We ran r²SCAN on AlSnO3 (#162) and found that its shear modulus is 49.7 GPa, its elastic modulus (E) is 131 GPa, its Poisson's ratio σ is 0.31, its density ρ is 4.66 g cm⁻³, its B is 114 GPa and its elastic anisotropy index Aᵁ is 2.4.
We ran r2SCAN+rVV10 on NaBa3NbS6 (#167) and found that its mean atomic volume is 26 Å^3/atom.